Computed values

## amorphous Ta2O5 with 4.7 OH/nm², bis(ethylcyclopentadienyl)ruthenium adsorbed on a full inhibitor layer of butanethiol (bound by BuSH + OH* → C4H9S* + H2O; 3.1 per nm²), slab cell with a surface area of 1.27 nm²
r2SCAN+rVV10 results
remark: not checked against measurements; one patch of a glass that a learned potential made; the slab has a lower form
molecular adsorption energy (negative if bound): -0.84 eV

## Ne–Mn pair (neutral atoms, isolated), spin-polarized (unrestricted), lowest state found
scalar-relativistic r2SCAN results
net number of unpaired spins (1.5 Å apart): 5
net number of unpaired spins (1.6 Å apart): 5
net number of unpaired spins (1.8 Å apart): 5
net number of unpaired spins (2 Å apart): 5
net number of unpaired spins (2.2 Å apart): 5
net number of unpaired spins (2.4 Å apart): 5

## amorphous In-Ga-Zn oxide (In:Ga:Zn = 1:3:2), O atom (bonded to 2 Ga and 1 Zn; 3.81 Å from the defect) at interstitial H (charge +1; as a hydroxyl; nearest metals Zn at 2.4 Å, In at 2.5 Å, In at 2.8 Å, Ga at 2.9 Å and Zn at 2.9 Å)
DFT (r2SCAN) results
remark: such values missed their lab check; a learned potential made the glass
quadrupole coupling C_Q of ¹⁷O: 4.77 MHz
field-gradient asymmetry η: 0.76

## SeH + NCO dissociation channel of the isolated SeH(NCO) molecule
CCSD(T)//ωB97X-D3(BJ) results
remark: not checked against measurements
bond dissociation energy at 0 K: 2.48 eV

## gaseous InMeCl, name: chloro(methyl)indium
binary-encounter-Bethe (BEB) theory on Hartree-Fock orbitals with an ωB97M-V threshold results
remark: not checked against measurements
total electron-impact ionization cross section at 8 eV: 0.00381 Å²
total electron-impact ionization cross section at 10 eV: 0.293 Å²
total electron-impact ionization cross section at 12 eV: 0.747 Å²
total electron-impact ionization cross section at 15 eV: 2.11 Å²
total electron-impact ionization cross section at 20 eV: 4.56 Å²
total electron-impact ionization cross section at 30 eV: 7.54 Å²

## amorphous In-Ga-Zn oxide (In:Ga:Zn = 1:4:1), O atom (bonded to 1 In and 2 Ga; 2.86 Å from the defect) at an O vacancy holding two H (charge 0; as two H on metals; the missing O was bonded to 1 In and 2 Ga; nearest metals Ga at 2.1 Å, Ga at 2.4 Å, In at 2.5 Å, Ga at 2.9 Å and Ga at 3.3 Å)
DFT (r2SCAN) results
remark: such values missed their lab check; a learned potential made the glass
quadrupole coupling C_Q of ¹⁷O: 5.85 MHz
field-gradient asymmetry η: 0.60

## amorphous SiO2 with 4.1 OH/nm², reaction O-H* + GeCl4 → O-GeCl3* + HCl, 1.45 nm² slab cell, gas phase at 10 Pa
transition-state theory on r2SCAN+rVV10 results
remark: not checked against measurements; one patch of a glass that a learned potential made; the slab has a lower form
Arrhenius activation energy of desorption of the gaseous product (250 °C): 0.31 eV
log10 of the prefactor of desorption of the gaseous product in s⁻¹ (250 °C): 15.3
log10 of the rate constant of desorption of the gaseous product in s⁻¹ (250 °C): 12.3

## reaction Mo((CH3)3CNH)(NH)* → Mo((CH3)3CNH2)N* on Mo/N-terminated β-Mo2N(001)
harmonic transition-state theory on RPBE//rev-vdW-DF2 results
log10 of the forward rate constant in s⁻¹ (200 °C): -3.3
log10 of the forward rate constant in s⁻¹ (300 °C): -0.3
log10 of the forward rate constant in s⁻¹ (400 °C): 1.9
log10 of the backward rate constant in s⁻¹ (300 °C): 2.6